When Ni hopping between interstitial positions in tantalum(III) nitride (TaN) in P-62m is calculated with DFT (r2SCAN) (remark: not checked against measurements; may not be converged with the cell's size), the dissolution energy of Ni at the rate-limiting saddle point (reference: bulk nickel) is 7.59 eV.